Computed values

## gas-phase oxidative addition Cu(hfac) + HI → CuH(hfac)I, hfac: hexafluoroacetylacetonate
ωB97X-D3(BJ) results
Hirshfeld charge on the Cu in the first reactant: 0.47 e
I-H distance (reacting bond in the second reactant): 1.61 Å
I-H Mayer bond order (reacting bond in the second reactant): 0.99
Hirshfeld charge on the I in the second reactant: -0.06 e